When the reaction Ru(EtCp)2 → C14H17Ru* + H* (by C-H scission; Ru(EtCp)2 = bis(ethylcyclopentadienyl)ruthenium) on bare WC(0001), ending in W (0.88 nm² cell, gas at 10 Pa) is calculated with transition-state theory on optB88-vdW//r2SCAN+rVV10 (remark: r2SCAN+rVV10 missed its lab check on sticking probabilities; crowded by its periodic images), the log10 of the reverse rate constant in s⁻¹ (250 °C) is 3.9 and the log10 of the reaction probability per collision (250 °C) is 0.0.
When an Ir atom (in C8H12Ir; bonded to 4 C, and to 2 O of the surface) of the adsorbed product of the step O-H* + Ir(EtCp)(cod) → O-Ir(cod)* + EtCpH (cod = 1,5-cyclooctadiene) on α-cristobalite SiO2(101) slab with single (Q3) silanols at a coverage of 4.9 nm⁻² (coverage 0.61 per nm²) is calculated with r2SCAN on r2SCAN+rVV10 geometries (remark: the product may have lower forms), the Bader charge of Ir (ground state) is 0.71 e, the Bader charge of Ir (with the core hole, counting its charge) is 0.71 e and the adsorbate's gain of Bader electrons with the core hole (which overstates the charge transfer) is 0.20.
We ran DD-r2SCAN on gallium-site silver in β-gallium(III) oxide (on the Ga site with 6 O neighbours at a mean 2.00 Å, net spin 2 μB at charge 0 and 1 μB at charge -1) and found that its mass-weighted displacement ΔQ between the charge states (0/-1) is 2.05 amu^½ Å and its largest displacement of an atom between the charge states (0/-1) is 0.26 Å.
When the gas-phase reaction Mo(O)HBr2 → MoOBr + HBr is calculated with transition-state theory on r2SCAN-D4//PBE0-D3(BJ) (remark: not checked against measurements; the saddle lies below the separated products; the products need a change of spin), the log10 of the high-pressure rate constant in s⁻¹ (200 °C) is -13.2, the log10 of the high-pressure rate constant in s⁻¹ (300 °C) is -8.5 and the log10 of the high-pressure rate constant in s⁻¹ (400 °C) is -5.2.
We ran RPBE//rev-vdW-DF2 on the elementary step CH2C(O)CHC(C)O* + * → CHC(O)CHC(C)O* + H* on Mo(111) and found that its activation barrier from the adsorbed reactant is 1.23 eV.
We ran r2SCAN+rVV10 on the reaction SiH2CH3* → SiH2* + CH3* (decomposition of an adsorbed fragment; the group's CH3 moves to a surface Ge atom that is two bonds from its site, and its Si atom bonds to a surface Ge atom that is two bonds from its site) at the two atoms of one dimer (Ge-SiH2CH3 and Ge-H) on otherwise clean 1 ML Ge/Si(001)-(2×1) (2.36 nm² cell) (remark: a state with two lone dangling bonds may have a lower, spin-polarized form) and found that its zero-point correction to the reaction energy is -0.01 eV.
When the reaction CHNH2* → NH2* + CH* on Ir(111) precovered with 9.7 F per nm² (1.03 nm² cell) is calculated with optB88-vdW//rev-vdW-DF2 (remark: not checked against measurements), the reaction energy (each species adsorbed separately) is 0.39 eV.
When randomly distributed substitutional C on N sites in Mo2N (dimolybdenum nitride) [I4_1/amd] (3.1 per 100 lattice sites, or 9% of the N sites) is calculated with DFT (PBEsol) (remark: the perfect host distorts too; even the perfect host changes shape in PBEsol, so it may not keep this structure), the density of states at the Fermi level is 0.50 states/(eV atom).
When AlH(CH3)2F adsorbate on Al3Ta(110), Al-terminated is calculated with rev-vdW-DF2 (remark: this method missed its lab check), the formation energy (against Al(s), CH4(g), HF(g) and H2(g)) is -1.82 eV.
When the reaction RuO4 → RuO3* + O* at a full inhibitor layer of pyrrole (bound by pyrrole → C4H4N* + ½ H2; 4.0 per nm²), less one molecule per cell, on clean Cu(111) (1.48 nm² cell) is calculated with rev-vdW-DF2//r2SCAN+rVV10 (remark: not checked against measurements), the transition-state energy (relative to the separated reactants) is -1.51 eV, the activation barrier (from the adsorbed state) is 1.06 eV and the shift of the transition-state energy by the inhibitor (inhibited less uninhibited surface, each at its best site) is 0.28 eV.
When an isolated pair of neutral Cs and Au atoms (lowest electronic state found, spin-unrestricted) is calculated with scalar-relativistic r2SCAN, the expectation value of S² (0.4 Å apart) is 6.01, the expectation value of S² (0.45 Å apart) is 6.01, the expectation value of S² (0.5 Å apart) is 2.01, the expectation value of S² (0.6 Å apart) is 6.01, the expectation value of S² (0.7 Å apart) is 6.01 and the expectation value of S² (0.8 Å apart) is 6.01.
We ran r2SCAN meta-GGA on a freestanding 0.62 nm (110) film of CoSi (cobalt monosilicide) [P2_13] (12 atomic layers, both faces Si-terminated and cut 0.58 Å above the next Co/Si layer, 300 K, current along [001]) (remark: not checked against measurements; magnetic here, unlike the bulk, perhaps spuriously; functionals differ widely on its moments) and found that its ballistic conductance per width is 1.76 G₀/nm, its ballistic conductance per cross-sectional area is 0.220 ×10¹⁵ S/m², its ratio to the bulk's ballistic conductance per area is 3.35, its ratio to the bulk's conductivity (at the same constant relaxation time) is 7.53 and its share of the ballistic conductance in the majority spin channel is 100 %.